First-principles data

r²SCAN+rVV10 predicts that the reaction O-[C3H9Si]* + MoO2Cl2 → O-MoOCl2(O[C3H9Si])* at a full inhibitor layer of (dimethylamino)trimethylsilane (bound by SiMe3(NMe2) + H* → SiC3H9* + C2H7N; 2.8 per nm²) on amorphous SiO2 with 4.1 OH per nm² (1.45 nm² cell) (remark: an unconfirmed saddle; one patch of a glass that a learned potential made; the slab has a lower form) has a reacting Si-O distance at the transition state (shorter of two) of 2.04 Å, a reacting Si-O distance at the transition state (longer of two) of 2.05 Å and a reacting Mo-O distance at the transition state of 2.21 Å.